Cd5ZnS5Te (P3m1, trigonal), neutral Cd monovacancy (site 5 of 5), 36-atom cell by mBEEF -> calculated energy separation between the highest filled and lowest empty states 0.000 eV
rhombohedral Ba2BiTaO6, substitutional Nb on the Bi site, 1 in 4 by DD-RSH-CAM -> calculated energy separation between the highest filled and lowest empty states 2.201 eV, net μ_spin per cell 2 μ_B, largest local spin magnetic moment μ_spin 1.405 μ_B